Simulation summary

1. Al8As7Sb (Pm), neutral Al-on-As antisite (site 6 of 7), 32-atom cell: r2SCAN (remark: doubtful: the moment doesn't fit the electron count, so bands are partly filled on this k-mesh) M_tot per cell 0.797 μB, maximum site-projected spin moment 0.072 μB